DFT results

At the HSE06 level, Sc₂SbTe (R3̄m) (lattice fixed to that of Sc₂SbSe) shows a lowest optical phonon at the zone centre (negative if imaginary) of 142.8 cm⁻¹.